Calculated properties

Within r2SCAN, amorphous Ta-Hf-Al-O (cation ratio Ta:Hf:Al = 54:38:8) (remark: a learned potential made the glass) is found to have a static relative permittivity ε$_{r}$ of 17.499. Within r2SCAN, amorphous Si$_{0.744}$N$_{0.256}$:H (14 at.% H, 2.447 g/cc) (remark: a learned potential made the glass) is found to have a static relative permittivity ε$_{r}$ of 13.961. amorphous (Hf$_{0.46}$Ti$_{0.37}$Zr$_{0.17}$)O$_{2}$ was studied in r2SCAN (remark: a learned potential made the glass), where its static relative permittivity ε$_{r}$ equals 23.508. amorphous Al-Si-Ca-O (cation ratio Al:Si:Ca = 67:28:5) was studied in r2SCAN (remark: a learned potential made the glass), where its static relative permittivity ε$_{r}$ equals 7.117.